With LAK ΔSCF on r2SCAN geometries, we obtain for an O atom (neighbours Zn at 2.08 Å (which has 4 O), Ga at 2.13 Å (4 O), In at 2.16 Å (6 O), In at 2.17 Å (5 O); 2.52 Å from the defect) at interstitial H (charge -1; as H on metal; nearest metals Ga at 1.6 Å, Zn at 1.8 Å, Zn at 2.5 Å, Ga at 2.6 Å and Zn at 2.7 Å) in amorphous InGaZnO4 (cooled at 3 K/ps) (remark: not checked against measurements; a learned potential made the glass; usually not the lowest form at this charge; without the cell's charged background, about 0.2 eV higher per unit of positive charge) an O 1s binding energy relative to the average for oxygen in the defect-free film of -0.58 eV.